DFT results

We ran DFT-PBEsol on a (001)-oriented surface of Ba4PdAu [C2/c] (9.5 Å thin film) and found that its DOS within ~0.2 eV of EF is 0.909 states/eV per atom.

When a (010) thin film of Ba5ZnIn2 (thickness t ≈ 7 Å (ordered-cell indices), Sr substitution at the outermost Ba sites) is calculated with hybrid DFT (HSE06), the DOS within ~0.2 eV of EF is 0.597 states/eV per atom.